First-principles data

r2SCAN-D4/SMD//B3LYP-D4 run on the aqueous cleavage of the Ge-O bond of Ge(OH)3-OH by H2O2 (keeping its O-O bond), 3 further explicit waters, etchant at 1 mol/L, associative path (remark: this method missed its lab check) finished: free energy of activation ΔG_act (25 °C, max. rise from reactants or any prior minimum) = 38.8 kJ mol⁻¹, log₁₀(k_TST/s⁻¹) per bond (25 °C, [etchant] = 1 M) = 6.0
ωB97M-V/SMD//B3LYP-D4 run on Si-H bond oxidation by H₂O₂ in water (SiGeSn cluster model Si(SiH₃)(SnH₃)(OH)-H), one-step oxidation pathway at c_etchant = 1 M, model with 3 additional explicit H₂O (remark: this method missed its lab check; a lower path may exist) finished: free energy of activation ΔG_act (25 °C, max. rise from reactants or any prior minimum) = 135.2 kJ mol⁻¹, log₁₀(k_TST/s⁻¹) per bond (25 °C, [etchant] = 1 M) = -10.9, common logarithm of the per-bond second-order rate constant k_2 in L mol⁻¹ s⁻¹ (Eyring theory, 25 °C, infinite dilution) = -10.9
DLPNO-CCSD(T)/CBS//B3LYP-D4 plus ωB97M-V/SMD solvation run on the aqueous oxidation of the Si-H bond of Si(OH)3-H by ClO⁻, 3 further explicit waters, etchant at 1 mol/L, multistep oxidation (remark: this method missed its lab check; only the oxidant's O transfer was searched, and its Cl transfer may be much faster) finished: free energy of activation ΔG_act (25 °C, max. rise from reactants or any prior minimum) = 70.3 kJ mol⁻¹, log₁₀(k_TST/s⁻¹) per bond (25 °C, [etchant] = 1 M) = 0.5
ωB97M-V/SMD//B3LYP-D4 run on acid hydrolysis of the Ge–Si bond in the SiGe cluster model GeH₂(OH)-SiH₃ by aqueous H₃O⁺, 1 M etchant, 3 more waters treated explicitly, associative channel, distinct from the lowest-lying path found (remark: this method missed its lab check; rough, as a constrained structure stands in for a saddle; probably too high, as the hydronium must stay beside the bond; ωB97M-V's barriers for Ge and SiGe are far above those from measured etch rates) finished: free energy of activation ΔG_act (25 °C, max. rise from reactants or any prior minimum) = 202.7 kJ mol⁻¹